Computed values

DFT (LDA) run on L12 TiPd3, ε_[001] = -0.8%, uniaxial finished: theoretical band-gap energy = 0.00 eV